Within harmonic transition-state theory on RPBE//rev-vdW-DF2, the fragmentation Ta(HI)(NH)I(a) → Ta(NH)I(a) + HI(a) on (101̄1)-oriented ε-TaN with nitrogen termination is found to have a log10 of the forward rate constant in s⁻¹ at 200 °C of 10.3, a log10 of the forward rate constant in s⁻¹ at 300 °C of 10.7, a log10 of the forward rate constant in s⁻¹ at 400 °C of 10.9 and a log10 of the site-normalized backward rate constant in s⁻¹ at unit coverages, 300 °C of 7.4.

Within harmonic transition-state theory on RPBE//rev-vdW-DF2, the reaction AlCl* + H* → Al* + HCl* on Al/Ir-terminated IrAl(110) is found to have a base-10 logarithm of the per-site forward rate constant in s⁻¹ at 200 °C and unit coverages of -13.4, a base-10 logarithm of the per-site forward rate constant in s⁻¹ at 300 °C and unit coverages of -8.8, a base-10 logarithm of the per-site forward rate constant in s⁻¹ at 400 °C and unit coverages of -5.6 and a log10 of the site-normalized backward rate constant in s⁻¹ at unit coverages, 300 °C of 12.4.